Calculated properties

GGA-PBEsol gives the (100) surface of Cs2SnBrCl5 (I4mm) (14.8 Å film) an average distance from each atom to its closest neighbor of 2.717 Å, a separation of the film's two opposite outermost atomic planes of 14.48 Å and a minimum interatomic distance of 2.428 Å.
GGA-PBE gives the (112̄0) WC-type NbN surface (14.8 Å film) an average distance from each atom to its closest neighbor of 2.189 Å, a separation of the film's two opposite outermost atomic planes of 13.14 Å and a minimum interatomic distance of 2.058 Å.
PBE+D3(BJ) predicts that a 2D sheet of NbMoSe₄ (Pmma) (2 layers) has an average distance from each atom to its closest neighbor of 2.551 Å, a thickness t measured between outermost atomic centres of 9.713 Å and a mean interlayer distance of 6.304 Å.
GGA-PBE predicts that the (101̄0) MgAl surface (R3̄m) (6.2 Å film) has an average distance from each atom to its closest neighbor of 2.864 Å, a separation of the film's two opposite outermost atomic planes of 5.310 Å and a minimum interatomic distance of 2.808 Å.
r²SCAN gives the (001) surface of B20 CoGe (P213) (6.9 Å film) an average distance from each atom to its closest neighbor of 2.349 Å, a separation of the film's two opposite outermost atomic planes of 5.654 Å and a minimum interatomic distance of 2.323 Å.
r²SCAN gives the (100) surface of Zn4Se2TeS (I-42m) (11.4 Å film) an average distance from each atom to its closest neighbor of 2.349 Å, a separation of the film's two opposite outermost atomic planes of 9.261 Å and a minimum interatomic distance of 2.191 Å.
GGA-PBE gives the (110) B2 NiAl surface (Pm3̄m) (4.1 Å film) an average distance from each atom to its closest neighbor of 2.484 Å, a separation of the film's two opposite outermost atomic planes of 2.149 Å and a minimum interatomic distance of 2.484 Å.
GGA-PBEsol gives the (100) ordered In₀.₈Al₀.₂P₀.₈Sb₀.₂ surface (I4̄) (14.0 Å film) an average distance from each atom to its closest neighbor of 2.491 Å, a separation of the film's two opposite outermost atomic planes of 13.26 Å and a minimum interatomic distance of 2.266 Å.
GGA-PBE gives the (010) TaNbCN surface (Cm) (4.5 Å film) an average distance from each atom to its closest neighbor of 2.098 Å, a separation of the film's two opposite outermost atomic planes of 2.824 Å and a minimum interatomic distance of 2.019 Å.
GGA-PBEsol gives the (110) surface of BPC2 (P2221) (8.6 Å film) an average distance from each atom to its closest neighbor of 1.628 Å, a separation of the film's two opposite outermost atomic planes of 7.751 Å and a minimum interatomic distance of 1.482 Å.
GGA-PBEsol predicts that the (112̄0) ordered Hf₀.₅Ti₀.₅N surface (P6̄m2) (7.6 Å film) has an average distance from each atom to its closest neighbor of 2.063 Å, a separation of the film's two opposite outermost atomic planes of 6.085 Å and a minimum interatomic distance of 1.953 Å.
r²SCAN gives the (001) AgCu surface (C2/m) (8.6 Å film) an average distance from each atom to its closest neighbor of 2.571 Å, a separation of the film's two opposite outermost atomic planes of 7.031 Å and a minimum interatomic distance of 2.478 Å.
r²SCAN predicts that the (112̄0) wurtzite CdO surface (5.5 Å film) has an average distance from each atom to its closest neighbor of 2.142 Å, a separation of the film's two opposite outermost atomic planes of 3.689 Å and a minimum interatomic distance of 2.117 Å.
GGA-PBE predicts that the (110) MoNiSi surface (F4̄3m) (7.9 Å film) has an average distance from each atom to its closest neighbor of 2.385 Å, a separation of the film's two opposite outermost atomic planes of 5.947 Å and a minimum interatomic distance of 2.332 Å.
GGA-PBE gives the (110) surface of NiAgCu2Al2 (P4mm) (6.4 Å film) an average distance from each atom to its closest neighbor of 2.519 Å, a separation of the film's two opposite outermost atomic planes of 4.530 Å and a minimum interatomic distance of 2.376 Å.
GGA-PBEsol predicts that the (010) IrPtGeSi surface (Pmc2₁) (6.1 Å film) has an average distance from each atom to its closest neighbor of 2.361 Å, a separation of the film's two opposite outermost atomic planes of 4.752 Å and a minimum interatomic distance of 2.296 Å.
GGA-PBEsol predicts that the (010) surface of HfZrO4 (Pc) (15.1 Å film) has an average distance from each atom to its closest neighbor of 2.061 Å, a separation of the film's two opposite outermost atomic planes of 14.31 Å and a minimum interatomic distance of 1.955 Å.
GGA-PBEsol gives the (110) ordered Cd₀.₅Zn₀.₅Te surface (I4̄2d) (11.1 Å film) an average distance from each atom to its closest neighbor of 2.649 Å, a separation of the film's two opposite outermost atomic planes of 9.534 Å and a minimum interatomic distance of 2.573 Å.
GGA-PBEsol gives a (112̄0) surface slab of YB₂ (about 10 Å thick, with Zr for the outermost Y) an average distance from each atom to its closest neighbor of 2.041 Å, a thickness t measured between outermost atomic centres of 8.030 Å and a distance from a substituted site to the nearest host atom in the film of 2.598 Å.
LDA gives the (11-20) surface of TaMoC2 (P-6m2) (8.8 Å film) an average distance from each atom to its closest neighbor of 2.102 Å, a separation of the film's two opposite outermost atomic planes of 7.232 Å and a minimum interatomic distance of 1.983 Å.
GGA-PBEsol gives the (010) ordered PtGe₀.₅Si₀.₅ surface (P2₁/m) (3.6 Å film) an average distance from each atom to its closest neighbor of 2.421 Å, a separation of the film's two opposite outermost atomic planes of 3.008 Å and a minimum interatomic distance of 2.384 Å.
r²SCAN gives the (001) orthorhombic perovskite SrZrO₃ surface (Pnma) (11.5 Å film) an average distance from each atom to its closest neighbor of 2.124 Å, a separation of the film's two opposite outermost atomic planes of 10.53 Å and a minimum interatomic distance of 1.929 Å.
GGA-PBE predicts that the (111) fluorite-type NiSi₂ surface (9.4 Å film) has an average distance from each atom to its closest neighbor of 2.332 Å, a separation of the film's two opposite outermost atomic planes of 7.609 Å and a minimum interatomic distance of 2.321 Å.
r2SCAN+D3(BJ) gives a 2D sheet of MoReS₃Se (Pm) (2 layers) an average distance from each atom to its closest neighbor of 2.400 Å, a thickness t measured between outermost atomic centres of 9.622 Å and a mean interlayer distance of 6.253 Å.
r²SCAN gives the (100) Ru₄Cu₃Al₃ surface (C2/m) (21.8 Å film) an average distance from each atom to its closest neighbor of 2.507 Å, a separation of the film's two opposite outermost atomic planes of 20.34 Å and a minimum interatomic distance of 2.439 Å.
GGA-PBE gives the (100) FeNiB₂ surface (Pmn2₁) (7.7 Å film) (remark: doubtful) an average distance from each atom to its closest neighbor of 1.936 Å, a separation of the film's two opposite outermost atomic planes of 6.182 Å and a minimum interatomic distance of 1.789 Å.
GGA-PBE predicts that the (010) surface of SnSi2CGe2 (Cm) (7.4 Å film) has an average distance from each atom to its closest neighbor of 2.102 Å, a separation of the film's two opposite outermost atomic planes of 6.523 Å and a minimum interatomic distance of 1.794 Å.
PBE+D3(BJ) gives a 2D sheet of YInCl₂ (R3m) (1 layer) an average distance from each atom to its closest neighbor of 2.749 Å, a thickness t measured between outermost atomic centres of 6.070 Å and a unit-cell parameter a of 3.612 Å.
GGA-PBEsol gives the (110) PtCdPb surface (F4̄3m) (11.5 Å film) an average distance from each atom to its closest neighbor of 2.778 Å, a separation of the film's two opposite outermost atomic planes of 9.432 Å and a minimum interatomic distance of 2.720 Å.
GGA-PBE predicts that the (0001) Y₂O₃ surface (R3̄c) (12.7 Å film) has an average distance from each atom to its closest neighbor of 2.190 Å, a separation of the film's two opposite outermost atomic planes of 11.27 Å and a minimum interatomic distance of 2.067 Å.
GGA-PBE predicts that the (001) surface of ScNbO4 (I41/a) (8.0 Å film) has an average distance from each atom to its closest neighbor of 1.914 Å, a separation of the film's two opposite outermost atomic planes of 7.179 Å and a minimum interatomic distance of 1.856 Å.
GGA-PBEsol predicts that the (112̄0) ordered SnSe₀.₅Te₀.₅ surface (R3̄m) (4.3 Å film) has an average distance from each atom to its closest neighbor of 2.792 Å, a separation of the film's two opposite outermost atomic planes of 2.132 Å and a minimum interatomic distance of 2.740 Å.